Compound	Symmetry	Case	experiment	Theory	Remark	Ionization energy [eV]
Sn3Si	R3m	(11-20) facet, film thickness: 4.5 Å, termination: H	-	DFT (PBE)	-	4.99
MgCdHg3S5	Imm2	(100) facet, 4.1 Å slab	-	DFT (PBE)	-	5.75
NbWReS6	Cm	sheet, 1 layer	-	rev-vdW-DF2	-	5.93
KNaGe7	P3m1	(11-20) facet, 9.4 Å slab	-	DFT (PBE)	-	2.94
Cd3SeTe2	I-4m2	(100) surface, 4.5 Å film	-	DFT (PBEsol)	-	5.40
BeZnO2	P3m1	(11-20) facet, 7.4 Å slab	-	rSCAN	-	6.32
KYF4	R-3m	(11-20) facet, 4.0 Å slab	-	PBE0	-	9.79
YAlO3	-	(11-20) film, about 8 Å thick (on the ordered crystal's own axes), with Se for the outermost O	-	HSE06@PBE	-	7.62
LiCuO	I4/mmm	(110) surface, 12.0 Å film	-	PBE+D3	-	3.93
GeSi5	Imm2	(100) facet, film thickness: 7.7 Å, termination: H	-	WC	-	4.64
GeSb2S2Te2	R3m	sheet, 1 layer	-	rev-vdW-DF2	doubtful	4.48
CuPt-ordered GaAlAs2	R3m	(11-20) surface, 4.0 Å film	-	DFT (PBEsol)	-	5.46
Cs2BrI	P4/mmm	(110) surface, 9.3 Å film	-	DFT (r2SCAN)	-	5.30
low cristobalite (SiO2)	-	(001) facet, 7.0 Å slab	SiO2 (amorphous): ionisation energy 9.4 eV	DFT (PBEsol)	-	8.07
GeSiO4	Cmmm	(010) facet, 9.2 Å slab	-	WC	-	7.55
SnGe3	Pmn2_1	(100) facet, film thickness: 4.2 Å, termination: H	-	DFT (PBE)	-	5.38